r2SCAN ΔSCF on HSE06 geometries gives an Al atom (bonded to 3 O at 1.83 to 1.84 Å and 1 Al at 2.74 Å; 1.6 Å from the defect's centre; 4.3 Å into the amorphous Al2O3 from the interface at the Si face (0001) of 4H-SiC) at an O vacancy (charge 0; 2.9 Å into the amorphous Al2O3 from the interface at the Si face (0001) of 4H-SiC) in a stack of Al2O3/4H-SiC(0001) interface (remark: atoms' shifts narrowly missed their lab check; one small model of the interface; the frozen core made Al's shifts 12% off in test molecules) an Al 2p core-level shift relative to the same atom in the defect-free structure of -1.10 eV.

HSE predicts that La on Hf's site next to Y on Hf's site in HfSiO4 [I41/amd] (charge 0, spin 1, about C1 symmetry, nucleus: O with 1 Si at 1.66 Å and 2 Hf at 2.18 to 2.29 Å, 2.26 Å from the atom with the most spin) (remark: the defect's images may have set the spin's place) has a N_p↑ − N_p↓ in the atom's PAW sphere of 0.283 electrons.

r²SCAN gives a Ga atom (bonded to 4 O; 3.38 Å from the defect) at interstitial H (charge +1; as a hydroxyl; nearest metals Zn at 2.4 Å, Ga at 2.4 Å, In at 2.6 Å, In at 2.6 Å and In at 2.7 Å) in amorphous In-Ga-Zn-O (In:Ga:Zn = 1:2:1) (remark: such values missed their lab check; a learned potential made the glass) a C_Q (e²qQ/h) of ⁷¹Ga of 16.8 MHz and a quadrupole asymmetry parameter η of 0.07.

r2SCAN+rVV10 predicts that the band of the symmetric Hf-F stretch of F bonded to two Hf (mixed with the Hf-F stretch of F bonded to Hf and Mo; one mode per cell) at the reacting site after the step MoF6 → MoF5* + F* on bare monoclinic HfO2(-111) (1.3 nm² cell) (remark: other bonds also changed, which the equation doesn't show; the product may have lower forms; less sure, as it couples to atoms that were held) has a share of the assigned vibration in the band of 49 %.